Simulation summary

[DFT-HSE06] LaOsSi3 (space group I4mm, no. 107) (remark: without LO-TO splitting): highest zone-center phonon = 405 cm-1